Q: What does ωB97M-V/SMD//B3LYP-D4 give for the aqueous cleavage of the In-N bond of In(OH)2(H2O)-NHIn(OH)2(H2O) (a cluster model of InN) by HF with H3O⁺ (3 further explicit waters, etchant at 1 mol/L, its parts already together, a path on which the metal first binds the new group) (remark: this method missed its lab check; includes the metal's uptake of water; the metal may hold too few waters; forms with a further bridge, which can be much lower, were left out)?
A: The electronic energy of the reactant complex relative to the separated reactants is -199.9 kJ/mol, the electronic energy of the first transition state relative to the separated reactants (In-F forms) is -178.9 kJ/mol, the electronic energy of the intermediate relative to the separated reactants (with the bond whole and a new group other than water on the metal) is -221.9 kJ/mol, the electronic energy of the second transition state relative to the separated reactants (In-N breaks and H transfer) is -144.8 kJ/mol and the electronic energy of the product complex relative to the separated reactants is -198.1 kJ/mol.

Task: estimate the ωB97M-V/SMD//B3LYP-D4 result for Si–O bond cleavage in Si(OH)₃-OSi(OH)₃ (a cluster model of SiO₂) by H₂SO₄ in aqueous solution (3 further explicit waters, etchant at 1 mol/L, its parts already together, associative path) (remark: this method missed its lab check).
Answer: electronic energy of the reactant complex relative to the separated reactants -68.7 kJ/mol, electronic energy of the first transition state relative to the separated reactants (Si-O forms and H transfer) -12.5 kJ/mol, electronic energy of the first intermediate relative to the separated reactants (adduct) -14.9 kJ/mol, electronic energy of the second transition state relative to the separated reactants (H transfer) -5.1 kJ/mol, electronic energy of the second intermediate relative to the separated reactants (adduct) -15.9 kJ/mol and electronic energy of the third transition state relative to the separated reactants (Si-O breaks) -8.8 kJ/mol

Q: What does ωB97M-V/SMD//B3LYP-D4 give for H₃O⁺-assisted hydrolysis of Si(OH)₂F–OSiH₃ (a cluster mimicking SiO₂) at the Si–O bond in water (4 further explicit waters, etchant at 1 mol/L, associative path) (remark: this method missed its lab check; probably too high, as the hydronium must stay beside the bond)?
A: The electronic energy of the reactant complex relative to the separated reactants is -45.1 kJ/mol, the electronic energy of the first transition state relative to the separated reactants (Si-O forms) is -16.4 kJ/mol, the electronic energy of the first intermediate relative to the separated reactants (adduct) is -30.0 kJ/mol, the electronic energy of the second transition state relative to the separated reactants (H transfer) is -2.5 kJ/mol, the electronic energy of the second intermediate relative to the separated reactants (adduct) is -2.1 kJ/mol and the electronic energy of the third transition state relative to the separated reactants (H transfer) is -4.9 kJ/mol.

Q: What does ωB97M-V/SMD//B3LYP-D4 give for the aqueous Ge–Si oxidation reaction between H₂O₂ and the Ge(GeH₃)(SiH₃)(OH)–SiH₃ molecular cluster model of SiGe (3 further explicit waters, etchant at 1 mol/L, multistep oxidation) (remark: this method missed its lab check)?
A: The electronic energy of the reactant complex relative to the separated reactants is -37.3 kJ/mol, the electronic energy of the first transition state relative to the separated reactants (Si-O forms and 2 H transfers) is 25.1 kJ/mol, the electronic energy of the first intermediate relative to the separated reactants (with the bond whole) is -6.7 kJ/mol, the electronic energy of the second intermediate relative to the separated reactants (with the bond broken and nothing in its place) is -18.5 kJ/mol, the electronic energy of the third transition state relative to the separated reactants (Ge-O forms and O-O breaks) is 26.1 kJ/mol and the electronic energy of the product complex relative to the separated reactants is -491.3 kJ/mol.

Q: What does ωB97M-V/SMD//B3LYP-D4 give for the aqueous-phase reaction of H2O with the hydrogen-terminated Si10 cage that cleaves the SiF₂-Si bond at an edge site representing the (100) surface (3 further explicit waters, in pure water, associative path) (remark: this method missed its lab check)?
A: The electronic energy of the reactant complex relative to the separated reactants is -26.0 kJ/mol, the electronic energy of the first transition state relative to the separated reactants (Si-O forms and H transfer) is -1.6 kJ/mol, the electronic energy of the first intermediate relative to the separated reactants (adduct) is -28.5 kJ/mol, the electronic energy of the second transition state relative to the separated reactants (Si-Si breaks) is 6.7 kJ/mol, the electronic energy of the second intermediate relative to the separated reactants (with the bond broken and a new group on the center) is 2.7 kJ/mol and the electronic energy of the third transition state relative to the separated reactants (2 H transfers) is 15.9 kJ/mol.

Q: What does ωB97M-V/SMD//B3LYP-D4 give for the aqueous oxidation of the Ga-P bond of Ga(OH)2(H2O)-PH2 (a cluster model of GaP) by HO2⁻ (3 further explicit waters, etchant at 1 mol/L, multistep oxidation) (remark: this method missed its lab check; includes the metal's uptake of water; the metal may hold too few waters)?
A: The electronic energy of the reactant complex relative to the separated reactants is -120.8 kJ/mol, the electronic energy of the first intermediate relative to the separated reactants (with the bond whole and no new group other than water on the metal after the oxidant has split) is -361.6 kJ/mol, the electronic energy of the second transition state relative to the separated reactants (2 H transfers) is -357.9 kJ/mol, the electronic energy of the second intermediate relative to the separated reactants (with the bond whole and no new group other than water on the metal after the oxidant has split) is -452.4 kJ/mol, the electronic energy of the third transition state relative to the separated reactants (Ga-O forms, Ga-P breaks and 2 H transfers) is -375.8 kJ/mol and the electronic energy of the product complex relative to the separated reactants is -464.8 kJ/mol.

Q: What does ωB97M-V/SMD//B3LYP-D4 give for the aqueous oxidation of the Si-Si bond of SiH2(OH)-SiH2BH3⁻ (a cluster model of boron-doped silicon) by H2O2 (3 further explicit waters, etchant at 1 mol/L, multistep oxidation) (remark: this method missed its lab check)?
A: The electronic energy of the reactant complex relative to the separated reactants is -43.9 kJ/mol, the electronic energy of the first transition state relative to the separated reactants (Si-O forms and 3 H transfers) is 50.4 kJ/mol, the electronic energy of the intermediate relative to the separated reactants (adduct) is 37.4 kJ/mol, the electronic energy of the second transition state relative to the separated reactants (Si-O forms, Si-Si breaks, O-O breaks and 3 H transfers) is 66.7 kJ/mol and the electronic energy of the product complex relative to the separated reactants is -585.3 kJ/mol.

Q: What does ωB97M-V/SMD//B3LYP-D4 give for the aqueous cleavage of the Si-Cl bond of Si(OSiH3)2(OH)-Cl (a cluster model of SiO2 with leftover Cl) by acid hydrolysis with H3O⁺ (3 further explicit waters, etchant at 1 mol/L, associative path) (remark: this method missed its lab check; probably too high, as the hydronium must stay beside the bond)?
A: The electronic energy of the reactant complex relative to the separated reactants is -31.7 kJ/mol, the electronic energy of the first transition state relative to the separated reactants (Si-O forms) is -11.0 kJ/mol, the electronic energy of the intermediate relative to the separated reactants (adduct) is -21.3 kJ/mol, the electronic energy of the second transition state relative to the separated reactants (Si-Cl breaks and H transfer) is -7.9 kJ/mol and the electronic energy of the product complex relative to the separated reactants is -46.3 kJ/mol.